{"formula": "amorphous InGaZnO4 cooled from the melt at 3 K/ps", "case": "In atom (bonded to 6 O; 3.92 Å from the defect) (the higher in shift of 2 such) at an O vacancy holding one H (charge +1; as H on metal; the missing O was bonded to 2 In and 1 Ga; nearest metals Ga at 1.8 Å, In at 2.0 Å, In at 2.4 Å, Zn at 3.2 Å and Zn at 3.3 Å)", "xc": "r²SCAN", "remark": "not checked against measurements; a learned potential made the glass; without the cell's charged background, about 0.2 eV higher per unit of positive charge; with the core hole its sign may differ", "initial-state In 1s binding-energy shift (relative to its element's mean in the defect-free film) [eV]": 0.37, "initial-state In 1s binding-energy shift (relative to the same atom without the defect) [eV]": 0.43}
{"formula": "polar orthorhombic (Pca21) Hf0.5Zr0.5O2 with Gd on 6.25% of the cation sites and compensating vacancies on 1.56% of the O sites", "case": "stress-free, one quasi-random Hf15Zr15Gd2O63 cell, uniform polarization reversal with the polar and spacer layers swapping roles", "xc": "r²SCAN+rVV10", "remark": "4f levels left out", "volume per cation site (at the transition state) [Å³]": 33.94, "theoretical band gap (at the transition state) [eV]": 4.05}
{"formula": "single gas-phase pair of neutral Ne and Sb atoms", "case": "lowest electronic state found, unrestricted calculation", "xc": "scalar-relativistic r²SCAN", "expectation value of S² (0.5 Å apart)": 0.76, "expectation value of S² (0.6 Å apart)": 0.76, "expectation value of S² (0.7 Å apart)": 0.76, "expectation value of S² (0.8 Å apart)": 0.75, "expectation value of S² (0.9 Å apart)": 0.76, "expectation value of S² (1 Å apart)": 0.76}
{"formula": "rutile TiO2 supercell (8 formula units) containing 2 interstitial H plus 2 Y substituting for Ti", "case": "lowest arrangement found, stress-free, space group Ima2, the ideal rutile cell's axes a ≤ b, single domain at 0 K and fixed strain", "xc": "r²SCAN+rVV10 with PBEsol's Born charges and ε∞", "remark": "this method missed its lab check; undoped rutile TiO2 comes out much too soft", "mean static permittivity": 46.2, "static permittivity along a": 40.9, "static permittivity along b": 40.9, "static permittivity along c": 56.8}
{"formula": "ZrHfO4", "sg": "#7", "case": "interstitial nitrogen atom, ordered alloy, lowest-energy configuration along the migration path", "xc": "r²SCAN", "remark": "a rival form or path lies close; not checked against measurements", "lowest principal value of the elastic dipole (positive if it expands the crystal) (charge -3, Fermi level at the valence band top) [eV]": 2.7, "middle principal value of the elastic dipole (positive if it expands the crystal) (charge -3, Fermi level at the valence band top) [eV]": 13.4, "highest principal value of the elastic dipole (positive if it expands the crystal) (charge -3, Fermi level at the valence band top) [eV]": 25.7}
{"formula": "Si3H8 on the Ni/Si-terminated (111) facet of NiSi after preadsorption of 1.9 Cp rings per nm²", "case": "supercell area of 1.54 nm²", "xc": "rev-vdW-DF2", "net Bader charge on the adsorbate [e]": -0.06, "work function change on adsorption [eV]": 0.25, "highest harmonic wavenumber of the adsorbate [cm-1]": 2152}
{"formula": "bare (0001)-oriented Ru", "case": "band of the antisymmetric Ru-O stretch of O bonded to C and three Ru (mixed with the skeletal bend at Ru bonded to O and 9 Ru; 2 modes per cell) at the reacting site before the step OMe* + H* → MeOH (earlier: MeOH dissociates at a bond to H), 1.0 nm² surface cell", "xc": "rev-vdW-DF2", "remark": "such values missed their lab check in r2SCAN+rVV10", "harmonic wavenumber (intensity-weighted mean) [cm-1]": 327}
{"formula": "4H-SiC", "sg": "P63mc", "case": "4H polytype", "xc": "PBEsol (partly with r²SCAN force constants) + 3- and 4-phonon and isotope scattering", "remark": "not checked against measurements", "mean phonon scattering rate at 300 K (2 THz) [ns⁻¹]": 2.1, "mean phonon scattering rate at 300 K (3 THz) [ns⁻¹]": 6.0, "mean phonon scattering rate at 300 K (4 THz) [ns⁻¹]": 5.7, "mean phonon scattering rate at 300 K (6 THz) [ns⁻¹]": 23, "mean phonon scattering rate at 300 K (8 THz) [ns⁻¹]": 35, "mean phonon scattering rate at 300 K (12 THz) [ns⁻¹]": 100}
{"formula": "rutile SnO2", "xc": "PBEsol", "on-site force constant of O (softest direction) [eV/Å²]": 3.7, "on-site force constant of O (intermediate direction) [eV/Å²]": 15.3, "on-site force constant of O (stiffest direction) [eV/Å²]": 22.7}
{"formula": "bare Mo(110)", "case": "reaction Mo(PhEt)2 → C16H19Mo* + H* (by C-H scission; Mo(PhEt)2 = bis(ethylbenzene)molybdenum), 1.12 nm² cell", "xc": "optB88-vdW//r²SCAN+rVV10", "remark": "not checked against measurements; a structure isn't fully relaxed", "reaction energy (from the separated reactants to the adsorbed products, with the surface annealed) [eV]": -4.21}
{"formula": "wurtzite ZnO with Ca on 25% of the cation sites", "case": "(0001) film at -1% biaxial strain, one quasi-random Zn36Ca12O48 cell", "xc": "r²SCAN+rVV10", "density [g/cm³]": 4.898, "effective polar phonon frequency (perpendicular to c) [cm-1]": 399, "effective polar phonon frequency (along c) [cm-1]": 348}
{"formula": "wurtzite GaN alloyed with Sc at 50% of the cation sites", "case": "(0001) film, -1% biaxial strain, Ga24Sc24N48 SQS cell, homogeneous polarization switching via the h-BN-like structure", "xc": "r²SCAN", "remark": "the same calculation in r2SCAN+rVV10 missed its lab check; real films switch at far lower fields", "intrinsic coercive field from the path's steepest slope (forward) [MV/cm]": 19.8, "intrinsic coercive field from the path's steepest slope (backward) [MV/cm]": 19.6}
{"formula": "gas-phase reaction BCl3(OH2) → BCl3 + H2O", "xc": "ωB97M-V//PBE0-D3(BJ)", "remark": "this method missed its lab check", "bond dissociation enthalpy at 298 K [kJ/mol]": 26.2, "Gibbs energy of reaction at 298 K and 1 bar [kJ/mol]": -13, "Gibbs energy of reaction at 500 K and 1 bar [kJ/mol]": -40, "Gibbs energy of reaction at 700 K and 1 bar [kJ/mol]": -66}
{"formula": "CH2OH* → CH2* + OH* on Si-terminated NiSi2(111)", "xc": "RPBE//rev-vdW-DF2", "activation barrier from the adsorbed reactant [eV]": 0.95}
{"formula": "SiCl4 on AlN(10-10) with full OH coverage of the top Al atoms and full H coverage of the top N atoms (one per atom)", "case": "adsorbed without dissociation, 1.08/nm²", "xc": "RPBE-D3//r²SCAN+rVV10", "remark": "not checked against measurements; the surface is metastable, as it has a lower form; at best metastable, as a reacted form is lower in r2SCAN+rVV10", "adsorption energy (negative if bound) [eV]": -0.22}
{"formula": "polar orthorhombic (Pca21) ZrO2 with Ca on 3.12% of the cation sites and compensating vacancies on 1.56% of the O sites", "case": "(111) film at -2% biaxial strain, one quasi-random Zr31CaO63 cell, lowest unconstrained path found for polarization reversal in 32 formula units", "xc": "HSE06 on r²SCAN+rVV10 geometries", "remark": "not checked against measurements", "switching barrier [meV per formula unit]": 21.5}
{"formula": "short-circuited Ag(110)/wurtzite AlN(0001)/Ag(110) capacitor", "case": "8 cation planes in the film, lattice mismatch taken up by straining the fcc silver, sharp-interface monodomain model", "xc": "PBEsol on r²SCAN+rVV10 geometries", "remark": "the same calculation in HSE06 missed its lab check; the electrode is strained by up to 7.0%; an electrode reconstructed", "electron barrier (interface that the polarization points away from) [eV]": 3.39, "electron barrier (interface that the polarization points toward) [eV]": 2.11, "hole barrier (interface that the polarization points away from) [eV]": 0.80, "hole barrier (interface that the polarization points toward) [eV]": 2.07}
{"formula": "CF3COOH adsorbed on amorphous Si3N4 with 4.3 NH2 and 4.3 NH per nm²", "case": "coverage 0.86 per nm², reacted: split into C2O2F3 (on Si) and H (on N), 1 O-H bond opened", "xc": "RPBE-D3//r²SCAN+rVV10", "remark": "not checked against measurements; one small patch, and a learned potential made the glass; the surface is metastable, as it has a lower form; other products may be lower", "reactive adsorption energy from the gas (negative if exothermic) [eV]": -2.41}
{"formula": "calcium and titanium co-doped AlN, rocksalt phase, at 16.7% and 16.7% of the cation sites, respectively", "case": "unstressed, disorder represented by a single Al32Ca8Ti8N48 quasirandom cell", "xc": "LDA", "remark": "not checked against measurements", "lattice constant a [Å]": 4.194}
{"formula": "H transfer to the surface (H2O* → OH* + H*) on the Si-terminated (112) slab of tetragonal MoSi2 with a preadsorbed O layer of 7.3 atoms nm⁻²", "case": "supercell area of 1.24 nm²", "xc": "harmonic transition-state theory on optB88-vdW//rev-vdW-DF2", "remark": "the same calculation in rev-vdW-DF2 missed its lab check on clean surfaces' barriers; the layer has a lower arrangement that the search missed; the barrier may be too high, as the path starts above the reactants' lowest state; the surface itself rearranges; counts from the reactant's rearranged layer; the top may be too high, as its layer is in a higher form than the reactant's; may include a further rebuilding of the surface; any barrier to entering the layer is left out", "log10 of the reaction probability per collision from the gas (300 °C, if the layer doesn't block it)": -2.1}
{"formula": "TiO2 (anatase, 16 f.u.) with Ti partially replaced by 1 Ba and 2 Ta", "case": "space group P1, fully optimized lattice, most stable atomic arrangement found, axes referred to ideal anatase with a ≤ b", "xc": "LDA", "remark": "the same calculation in r2SCAN+rVV10 missed its lab check; the cell is polar, so this may be a frozen ferroelectric's response", "soft-mode frequency along a [cm-1]": 243, "soft-mode frequency along b [cm-1]": 248, "soft-mode frequency along c [cm-1]": 320, "soft-mode share of the ionic permittivity along a": 0.11, "soft-mode share of the ionic permittivity along b": 0.15, "soft-mode share of the ionic permittivity along c": 0.27}
{"formula": "a free-standing (100) film of 8 cation layers cut from polar orthorhombic (Pca21) HfO2", "case": "polar axis c, with 2 H2O taken up on each face per 25 Å² cell", "xc": "HSE06 on r²SCAN+rVV10 geometries", "remark": "not checked against measurements; sensitive to the arrangement of H", "magnitude of the difference between its faces' vacuum levels [eV]": 0.01, "change in ionisation energy from the bare film (from the bulk band edge, mean of both faces) [eV]": -1.81}
{"formula": "gaseous sulfuryl chloride (SO2Cl2)", "case": "O atom (bonded to S; one of 2 alike), isolated molecule", "xc": "HSE06 ΔSCF on r²SCAN+rVV10 geometries", "core-level O 1s binding energy (from the vacuum level, calibrated to one measured line) [eV]": 539.49, "core-level O 1s binding-energy shift (relative to O bonded to 2 H in gaseous H2O) [eV]": -0.41}
{"formula": "amorphous In-Ga-Zn oxide (In:Ga:Zn = 5:1:3)", "case": "O atom (of a hydroxyl; neighbours Zn at 1.96 Å (which has 4 O), In at 2.20 Å (6 O), In at 2.63 Å (6 O); H at 0.997 Å; 1.0 Å from the defect) at interstitial H (charge +1; as a hydroxyl; nearest metals Zn at 2.4 Å, In at 2.5 Å, In at 2.8 Å, In at 3.0 Å and In at 3.1 Å)", "xc": "r²SCAN", "remark": "not checked against measurements; a learned potential made the glass; without the cell's charged background, about 0.2 eV higher per unit of positive charge; with the core hole its sign may differ", "initial-state O 1s binding-energy shift (relative to its element's mean in the defect-free film) [eV]": 0.33, "initial-state O 1s binding-energy shift (relative to the same atom without the defect) [eV]": 0.95}